Simulation summary

When rhombohedral Sc₂PbTiO₆ (R3) (+3.6% biaxial strain in the (0001) plane) is calculated with GGA-PBEsol, the lowest optical phonon frequency at Γ (imaginary shown as negative) is 67.58 1/cm, the mean electronic dielectric constant ε∞ is 6.239, the isotropically averaged refractive index n(λ → ∞) is 2.498 and the ne − no is -0.132.